DFT results

TlCuZn6Be6S14 (R3, #146)
functional: r²SCAN
formation energy: -0.92 eV per atom

Ta5CuAu3 (I4mm, #107), V_Cu⁰ defect
functional: r²SCAN
change of the net moment by a vacancy: 0.00 μB